DFT results

crystal, space group, theory, result
rubidium gold bromide (Rb6AuBr5), "C2/m, no. 12", r2SCAN+rVV10, mean Bader effective charge Q_B of Rb 0.83 e; mean Bader effective charge Q_B of Au -0.79 e; mean Bader effective charge Q_B of Br -0.84 e
lithium nickel scandium fluoride (LiNiScF6), "P42nm, no. 102", r2SCAN+U, mean Bader effective charge Q_B of Li 0.92 e; mean Bader effective charge Q_B of Ni 1.51 e; mean Bader effective charge Q_B of Sc 2.26 e; mean Bader effective charge Q_B of F -0.78 e
V-Mo-Zn compound VMoZn4, "F-43m, no. 216", r²SCAN, mean Bader effective charge Q_B of V 0.89 e; mean Bader effective charge Q_B of Mo 0.10 e; mean Bader effective charge Q_B of Zn -0.25 e
BrCd2Sb3, "C2/c, no. 15", r2SCAN+rVV10, mean Bader effective charge Q_B of Cd 0.50 e; mean Bader effective charge Q_B of Sb -0.13 e; mean Bader effective charge Q_B of Br -0.63 e
titanium niobium carbide (TiNbC2), "P4/mmm, no. 123", r²SCAN, mean Bader effective charge Q_B of Ti 1.77 e; mean Bader effective charge Q_B of Nb 1.91 e; mean Bader effective charge Q_B of C -1.84 e
Sc-Fe-Ru compound ScFe4Ru, "F-43m, no. 216", r²SCAN, mean Bader effective charge Q_B of Sc 1.57 e; mean Bader effective charge Q_B of Fe -0.19 e; mean Bader effective charge Q_B of Ru -0.82 e
F6GaSb, "C2/m, no. 12", r²SCAN, mean Bader effective charge Q_B of Ga 2.22 e; mean Bader effective charge Q_B of Sb 2.36 e; mean Bader effective charge Q_B of F -0.76 e
AgGa2Te3I, Cm, r2SCAN+rVV10, mean Bader effective charge Q_B of Ag 0.18 e; mean Bader effective charge Q_B of Ga 0.74 e; mean Bader effective charge Q_B of Te -0.43 e; mean Bader effective charge Q_B of I -0.37 e
MnRhIr2, P4/mmm, r²SCAN, mean Bader effective charge Q_B of Mn 1.00 e; mean Bader effective charge Q_B of Rh -0.14 e; mean Bader effective charge Q_B of Ir -0.43 e
Ta-Fe-In compound Ta3Fe8In, "P3m1, no. 156", r²SCAN, mean Bader effective charge Q_B of Ta 0.88 e; mean Bader effective charge Q_B of Fe -0.35 e; mean Bader effective charge Q_B of In 0.13 e
potassium protactinium phosphide (K7PaP4), "Pmn21, no. 31", r2SCAN+rVV10, mean Bader effective charge Q_B of K 0.74 e; mean Bader effective charge Q_B of Pa 1.76 e; mean Bader effective charge Q_B of P -1.74 e
Ba-Ca-Au compound BaCa4Au2, "P21/m, no. 11", r²SCAN, mean Bader effective charge Q_B of Ba 0.96 e; mean Bader effective charge Q_B of Ca 1.07 e; mean Bader effective charge Q_B of Au -2.62 e
Rb2YbMgSb2, P-4m2, r2SCAN+rVV10, mean Bader effective charge Q_B of Rb 0.72 e; mean Bader effective charge Q_B of Yb 1.28 e; mean Bader effective charge Q_B of Mg 1.46 e; mean Bader effective charge Q_B of Sb -2.09 e
Cs2ZrF6, P-3m1, r²SCAN, mean Bader effective charge Q_B of Cs 0.94 e; mean Bader effective charge Q_B of Zr 2.85 e; mean Bader effective charge Q_B of F -0.79 e
samarium manganese silicide (SmMnSi2), "Cmcm, no. 63", r²SCAN, mean Bader effective charge Q_B of Sm 1.48 e; mean Bader effective charge Q_B of Mn 0.26 e; mean Bader effective charge Q_B of Si -0.87 e
Ti3Fe4Zn, P4/mmm, r²SCAN, mean Bader effective charge Q_B of Ti 1.20 e; mean Bader effective charge Q_B of Fe -0.84 e; mean Bader effective charge Q_B of Zn -0.22 e
potassium selenide (K5Se3), "I4/m, no. 87", r2SCAN+rVV10, mean Bader effective charge Q_B of K 0.77 e; mean Bader effective charge Q_B of Se -1.29 e
Ca-Ag-Au compound Ca7Ag2Au2, "Imm2, no. 44", r²SCAN, mean Bader effective charge Q_B of Ca 1.28 e; mean Bader effective charge Q_B of Ag -2.26 e; mean Bader effective charge Q_B of Au -2.23 e
francium gold plutonium selenide (FrAuPuSe3), "Cmcm, no. 63", r2SCAN+rVV10, mean Bader effective charge Q_B of Fr 0.81 e; mean Bader effective charge Q_B of Au -0.14 e; mean Bader effective charge Q_B of Pu 1.79 e; mean Bader effective charge Q_B of Se -0.82 e
Zr-In-Bi compound Zr5InBi3, "P63/mcm, no. 193", r²SCAN, mean Bader effective charge Q_B of Zr 1.04 e; mean Bader effective charge Q_B of In -1.01 e; mean Bader effective charge Q_B of Bi -1.39 e
φ-Al10Mn3, -, r²SCAN, mean Bader effective charge Q_B of Mn -2.09 e; mean Bader effective charge Q_B of Al 0.63 e
Zr-In compound Zr8In, "I4/mmm, no. 139", r²SCAN, mean Bader effective charge Q_B of Zr 0.20 e; mean Bader effective charge Q_B of In -1.48 e
La-Sc-In compound LaScIn2, "Fm-3m, no. 225", r²SCAN, mean Bader effective charge Q_B of La 1.15 e; mean Bader effective charge Q_B of Sc 1.34 e; mean Bader effective charge Q_B of In -1.25 e
Ru2Si, C2/m, r²SCAN, mean Bader effective charge Q_B of Ru -0.42 e; mean Bader effective charge Q_B of Si 0.83 e